First-principles data

When a gain peak (mostly the C-H stretch of CH bonded to two C and Hf) in the infrared difference spectrum (after less before, reacting groups only, field normal to the surface, 20 cm-1 line width) of the step Si-H* + HfCp(NMe2)3 → Si-Hf(C5H5)(NMe2)2* + HNMe2 on Si(100)-(2×1):H with one H bonded to each Si of every dimer (1.2 nm² supercell) is calculated with r²SCAN+rVV10 (remark: the product may have lower forms), the harmonic vibrational wavenumber ν̃ is 3225 1/cm.